[DFT-r2SCAN] RhPS (P2_13), for T = 600 K: phonon frequency at 50% of cumulative κ_lat (grain size 100 nm) = 115 cm⁻¹, phonon frequency at 90% of cumulative κ_lat (grain size 100 nm) = 273 cm⁻¹
[r²SCAN+U] Ni2CoTeO6 (R3), for T = 600 K: phonon frequency at 50% of cumulative κ_lat (grain size 100 nm) = 90 cm⁻¹, phonon frequency at 90% of cumulative κ_lat (grain size 100 nm) = 177 cm⁻¹
[r²SCAN+rVV10] RbFe2Se3 (Cmcm), for T = 300 K: phonon frequency at 50% of cumulative κ_lat (grain size 100 nm) = 49 cm⁻¹, phonon frequency at 90% of cumulative κ_lat (grain size 100 nm) = 205 cm⁻¹
[r²SCAN+rVV10] Sr2Hf3S8 (C2/m), at 600 K: phonon frequency at 50% of cumulative κ_lat (grain size 100 nm) = 41 cm⁻¹, phonon frequency at 90% of cumulative κ_lat (grain size 100 nm) = 126 cm⁻¹
[DFT-r2SCAN] Ca3Si2P4 (P2_1/c), for T = 600 K: phonon frequency at 50% of cumulative κ_lat (grain size 100 nm) = 78 cm⁻¹, phonon frequency at 90% of cumulative κ_lat (grain size 100 nm) = 166 cm⁻¹
[DFT-r2SCAN] Cu3CdTi4O12 (Im-3), for T = 300 K: phonon frequency at 50% of cumulative κ_lat (grain size 100 nm) = 186 cm⁻¹, phonon frequency at 90% of cumulative κ_lat (grain size 100 nm) = 329 cm⁻¹
[r²SCAN+rVV10] PtGeO4 (C2/m), for T = 600 K: phonon frequency at 50% of cumulative κ_lat (grain size 100 nm) = 106 cm⁻¹, phonon frequency at 90% of cumulative κ_lat (grain size 100 nm) = 243 cm⁻¹
[r²SCAN+rVV10] CdZnSe2 (Cm), for T = 300 K: phonon frequency at 50% of cumulative κ_lat (grain size 100 nm) = 43 cm⁻¹, phonon frequency at 90% of cumulative κ_lat (grain size 100 nm) = 106 cm⁻¹
[r²SCAN+rVV10] Pb2O3 (R-3), at 600 K: phonon frequency at 50% of cumulative κ_lat (grain size 100 nm) = 41 cm⁻¹, phonon frequency at 90% of cumulative κ_lat (grain size 100 nm) = 215 cm⁻¹
[DFT-r2SCAN] La2TeF4 (R-3m), for T = 600 K: phonon frequency at 50% of cumulative κ_lat (grain size 100 nm) = 64 cm⁻¹, phonon frequency at 90% of cumulative κ_lat (grain size 100 nm) = 163 cm⁻¹
[r²SCAN+U] CrMoF6 (R-3), at 300 K: phonon frequency at 50% of cumulative κ_lat (grain size 100 nm) = 81 cm⁻¹, phonon frequency at 90% of cumulative κ_lat (grain size 100 nm) = 225 cm⁻¹
[r²SCAN+U] NiCr2GeO6 (R3), at 600 K: phonon frequency at 50% of cumulative κ_lat (grain size 100 nm) = 119 cm⁻¹, phonon frequency at 90% of cumulative κ_lat (grain size 100 nm) = 261 cm⁻¹
[DFT-r2SCAN] KSi (potassium silicide) (P-43n), for T = 300 K: phonon frequency at 50% of cumulative κ_lat (grain size 100 nm) = 29 cm⁻¹, phonon frequency at 90% of cumulative κ_lat (grain size 100 nm) = 65 cm⁻¹
[DFT-r2SCAN] Y2ScSbO7 (Imma), for T = 300 K: phonon frequency at 50% of cumulative κ_lat (grain size 100 nm) = 84 cm⁻¹, phonon frequency at 90% of cumulative κ_lat (grain size 100 nm) = 408 cm⁻¹
[DFT-r2SCAN] Ca2MnN3 (P-1), at 300 K: phonon frequency at 50% of cumulative κ_lat (grain size 100 nm) = 98 cm⁻¹, phonon frequency at 90% of cumulative κ_lat (grain size 100 nm) = 266 cm⁻¹
[DFT-r2SCAN] RhSnS (P21/c), at 300 K: phonon frequency at 50% of cumulative κ_lat (grain size 100 nm) = 74 cm⁻¹, phonon frequency at 90% of cumulative κ_lat (grain size 100 nm) = 133 cm⁻¹
[DFT-r2SCAN] Lu3Au3Sb4 (I-43d), for T = 600 K: phonon frequency at 50% of cumulative κ_lat (grain size 100 nm) = 26 cm⁻¹, phonon frequency at 90% of cumulative κ_lat (grain size 100 nm) = 85 cm⁻¹
[DFT-r2SCAN] Na3IrO4 (Cmmm), at 600 K: phonon frequency at 50% of cumulative κ_lat (grain size 100 nm) = 132 cm⁻¹, phonon frequency at 90% of cumulative κ_lat (grain size 100 nm) = 467 cm⁻¹
[r²SCAN+U] NiInGaF6 (P312), for T = 300 K: phonon frequency at 50% of cumulative κ_lat (grain size 100 nm) = 112 cm⁻¹, phonon frequency at 90% of cumulative κ_lat (grain size 100 nm) = 232 cm⁻¹
[r²SCAN+rVV10] HfTi2S6 (P-31m), for T = 300 K: phonon frequency at 50% of cumulative κ_lat (grain size 100 nm) = 47 cm⁻¹, phonon frequency at 90% of cumulative κ_lat (grain size 100 nm) = 185 cm⁻¹
[DFT-r2SCAN] SrBeF4 (strontium fluoroberyllate) (P2_1/c), for T = 300 K: phonon frequency at 50% of cumulative κ_lat (grain size 100 nm) = 55 cm⁻¹, phonon frequency at 90% of cumulative κ_lat (grain size 100 nm) = 253 cm⁻¹
[DFT-r2SCAN] ZnAuF6 (P2_1/c), for T = 300 K: phonon frequency at 50% of cumulative κ_lat (grain size 100 nm) = 51 cm⁻¹, phonon frequency at 90% of cumulative κ_lat (grain size 100 nm) = 120 cm⁻¹
[DFT-r2SCAN] Ca2TaWN5 (Cmc21), at 300 K: phonon frequency at 50% of cumulative κ_lat (grain size 100 nm) = 89 cm⁻¹, phonon frequency at 90% of cumulative κ_lat (grain size 100 nm) = 240 cm⁻¹
[r²SCAN+U] FeSiP3O11 (R-3c), for T = 300 K: phonon frequency at 50% of cumulative κ_lat (grain size 100 nm) = 68 cm⁻¹, phonon frequency at 90% of cumulative κ_lat (grain size 100 nm) = 236 cm⁻¹